Task: estimate the mBEEF result for an oxygen-for-sulfur substitution in La₈AsTe₄S₃ (space group R3̄m) (1 of 6 replaced).
Answer: electronic density of states near the Fermi level (within about 0.4 eV) 0.440 states/eV per atom

Task: estimate the DFT-PBEsol result for CrCo3 (space group P4/mmm).
Answer: electronic density of states near the Fermi level (within about 0.4 eV) 1.382 states/eV per atom, spin polarization near the Fermi level -16.51 % and largest atomic spin magnetic moment 1.523 μ_B

Task: estimate the BEEF-vdW result for a silver-for-hafnium substitution (4-fold site) in Hf₃Ge₂ (space group P4/mbm) (1 of 18 replaced).
Answer: electronic density of states near the Fermi level (within about 0.4 eV) 0.587 states/eV per atom

Q: What does DFT-HSE06 give for Co₄Pd₂PtMn₂ (space group C2/m)?
A: The electronic density of states near the Fermi level (within about 0.4 eV) is 0.312 states/eV per atom, the spin polarization near the Fermi level is -32.88 % and the largest atomic spin magnetic moment is 3.990 μ_B.

Task: estimate the EV93 result for the neutral cobalt vacancy in CoPd₅As (space group P4/mmm) (28 atoms per supercell).
Answer: electronic density of states near the Fermi level (within about 0.4 eV) 0.685 states/eV per atom, spin polarization near the Fermi level -10.75 %, M_tot per cell 2.964 μ_B and largest atomic spin magnetic moment 2.269 μ_B

Task: estimate the GFN1-xTB (tight binding) result for an arsenic-for-selenium substitution (site 3 of 4) in NbWS₂Se₂ (space group P3m1) (1 of 16 replaced).
Answer: electronic density of states near the Fermi level (within about 0.4 eV) 0.615 states/eV per atom

Task: estimate the optB88-vdW result for a bromine-for-tellurium substitution in Cr₅Te₄Se₄ (space group C2/m) (1 of 8 replaced).
Answer: electronic density of states near the Fermi level (within about 0.4 eV) 0.350 states/eV per atom, spin polarization near the Fermi level 80.11 %, M_tot per cell 29.09 μ_B and largest atomic spin magnetic moment 3.265 μ_B

Q: What does DFT-HSE06 give for the neutral gold vacancy (site 3 of 3) in Sr₂Au₃Ag (space group Cm) (24 atoms per supercell)?
A: The electronic density of states near the Fermi level (within about 0.4 eV) is 0.285 states/eV per atom.

Q: What does DFT (LDA) give for Ca₂RhIr₃Sn₄ (space group P4̄m2)?
A: The electronic density of states near the Fermi level (within about 0.4 eV) is 0.508 states/eV per atom.

Q: What does rev-vdW-DF2 give for a bismuth-for-arsenic substitution (4-fold site) in La₂Pd₄As₃Te (space group P4̄m2) (8.33% Bi doping)?
A: The electronic density of states near the Fermi level (within about 0.4 eV) is 0.445 states/eV per atom.

Task: estimate the DFT-PBEsol result for a zirconium-for-hafnium substitution (site 1 of 3) in HfTaC₂ (space group P3m1) (1 of 9 replaced).
Answer: electronic density of states near the Fermi level (within about 0.4 eV) 0.252 states/eV per atom

Q: What does DFT-r2SCAN give for a phosphorus-for-nitrogen substitution (next to 2 Hf and 4 Y) in Y₄HfN₅ (space group I4/m) (1 of 15 replaced)?
A: The electronic density of states near the Fermi level (within about 0.4 eV) is 0.141 states/eV per atom.

Task: estimate the DFT-r2SCAN result for a gallium-for-germanium substitution (4-fold site) in La₂Ir₄Ge₃Si (space group C222) (1 of 9 replaced).
Answer: electronic density of states near the Fermi level (within about 0.4 eV) 0.508 states/eV per atom

Q: What does GFN1-xTB (tight binding) give for TaWMo₂S₈ (space group Pm)?
A: The electronic density of states near the Fermi level (within about 0.4 eV) is 0.364 states/eV per atom.

Q: What does vdW-DF-cx give for the neutral strontium vacancy in BaSrMg₄ (space group F4̄3m) (24 atoms per supercell)?
A: The electronic density of states near the Fermi level (within about 0.4 eV) is 0.848 states/eV per atom.

Task: estimate the DFT-r2SCAN result for the neutral platinum vacancy (site 2 of 3) in ZrPt₅Zn₄ (space group P4/mmm) (40 atoms per supercell).
Answer: electronic density of states near the Fermi level (within about 0.4 eV) 0.354 states/eV per atom

Q: What does DFT-r2SCAN give for B2 TiCo?
A: The electronic density of states near the Fermi level (within about 0.4 eV) is 0.634 states/eV per atom, the spin polarization near the Fermi level is 64.18 % and the largest atomic spin magnetic moment is 1.397 μ_B.

Task: estimate the r2SCAN+SOC result for WAl3 (space group C2/m).
Answer: electronic density of states near the Fermi level (within about 0.4 eV) 0.164 states/eV per atom

Q: What does DFT-HSE06 give for NbWRuCo₅ (space group Pmm2)?
A: The electronic density of states near the Fermi level (within about 0.4 eV) is 0.372 states/eV per atom.

Q: What does DFT-PBEsol give for a zinc-for-indium substitution in Ba₅Pt₂In (space group Fmmm) (1 of 4 replaced)?
A: The electronic density of states near the Fermi level (within about 0.4 eV) is 0.778 states/eV per atom.

Q: What does DFT-PBEsol give for Fe₅Co₇ (space group P3m1) (remark: doubtful)?
A: The electronic density of states near the Fermi level (within about 0.4 eV) is 1.392 states/eV per atom, the spin polarization near the Fermi level is -9.09 % and the largest atomic spin magnetic moment is 2.109 μ_B.

Q: What does DFT-HSE06 give for La₄AsTe₃ (space group R3̄m)?
A: The electronic density of states near the Fermi level (within about 0.4 eV) is 0.444 states/eV per atom.

Task: estimate the r2SCAN+SOC result for an iridium-for-palladium substitution in kotulskite (PdTe) (space group P6₃/mmc) (1 of 16 replaced).
Answer: electronic density of states near the Fermi level (within about 0.4 eV) 0.509 states/eV per atom

Task: estimate the DFT-HSE06 result for a neutral copper-on-gold antisite defect in AuCu₃Sn₄ (space group P3̄m1) (48 atoms per supercell).
Answer: electronic density of states near the Fermi level (within about 0.4 eV) 0.289 states/eV per atom

Task: estimate the TPSS result for a zinc-for-aluminum substitution in B2 NiAl (25% Zn doping).
Answer: electronic density of states near the Fermi level (within about 0.4 eV) 0.492 states/eV per atom

Task: estimate the rVV10 result for Hf₄ZrS₉Te (space group P3m1).
Answer: electronic density of states near the Fermi level (within about 0.4 eV) 0.220 states/eV per atom

Q: What does r2SCAN+rVV10 give for a neutral aluminum-on-tantalum antisite defect in Ta₂Zn₃Al₃ (space group Pmmm) (32 atoms per supercell)?
A: The electronic density of states near the Fermi level (within about 0.4 eV) is 0.296 states/eV per atom.

Q: What does DFT-PBEsol give for an oxygen-for-nitrogen substitution (site 3 of 3) in Hf₆TiC₄N₃ (space group R3m) (1 of 12 replaced) (remark: doubtful)?
A: The electronic density of states near the Fermi level (within about 0.4 eV) is 0.234 states/eV per atom.

Q: What does optB88-vdW give for a neutral titanium-on-iridium antisite defect in HfTiIr₄Zn₂ (space group P4/mmm) (32 atoms per supercell)?
A: The electronic density of states near the Fermi level (within about 0.4 eV) is 0.371 states/eV per atom.

Task: estimate the DFT-HSE06 result for a copper-for-gallium substitution in Ba₃Ga₂Si₄ (space group C2/m) (1 of 6 replaced).
Answer: electronic density of states near the Fermi level (within about 0.4 eV) 0.341 states/eV per atom

Q: What does DFT-r2SCAN give for Ta₁₂Ag₂Ir₁₃ (space group C2) (two widely spaced dopants)?
A: The electronic density of states near the Fermi level (within about 0.4 eV) is 0.561 states/eV per atom.

Task: estimate the r2SCAN+SOC result for a neutral zirconium-on-lead antisite defect in Zr₅Pb₃Se (space group P6₃/mcm) (36 atoms per supercell).
Answer: electronic density of states near the Fermi level (within about 0.4 eV) 0.536 states/eV per atom